Simulation summary

| crystal | system | theory | remark | core-level Al 2p3/2 binding energy (from the vacuum level of the adsorbate-free surface, calibrated to one measured line) [eV] |
|---|---|---|---|---|
| amorphous Al2O3 surface at a coverage of 7.2 OH per nm² | surface Al atom (bonded to 4 O, and to F of the adsorbate; 1.4 Å below the adsorbate-free surface's top heavy atom) beside reacted MoF6 (split into F5MoO (with O from the slab, with no bond to the surface) and F (on Al)), coverage = 0.90/nm2 | r2SCAN ΔSCF on r2SCAN+rVV10 geometries | its lab check passed, but had no case like this; one small patch, and a learned potential made the glass; the surface is metastable, as it has a lower form; includes a rearrangement of the slab; its calibration, in a metal, may not carry over; other products may be lower | 79.57 |